## gas-phase dissociation Ti(NH2)3(NMe2)⁻ → Ti(NH2)2(NMe2)⁻ + NH2
ωB97M-V//ωB97X-D3(BJ) results
remark: not checked against measurements; a ground state's spin is unsure; spin-contaminated
dissociation energy at 0 K: 4.02 eV

## the gas-phase dissociation YCl3(C2H4)⁻ → YCl2(C2H4)⁻ + Cl
ωB97M-V//ωB97X-D3(BJ) results
remark: not checked against measurements
dissociation energy at 0 K: 4.85 eV